DFT results

1. AlNY2Zr in P4/mmm, no. 123: r2SCAN meta-GGA imaginary dielectric function ε2 (interband only) at 3 eV 14, imaginary dielectric function ε2 (interband only) at 5 eV 5.8
2. GdPPt in P-6m2, no. 187: r2SCAN meta-GGA imaginary dielectric function ε2 (interband only) at 0.5 eV 14, imaginary dielectric function ε2 (interband only) at 0.75 eV 20, imaginary dielectric function ε2 (interband only) at 1 eV 12, imaginary dielectric function ε2 (interband only) at 1.25 eV 8.7, imaginary dielectric function ε2 (interband only) at 1.5 eV 13, imaginary dielectric function ε2 (interband only) at 2 eV 16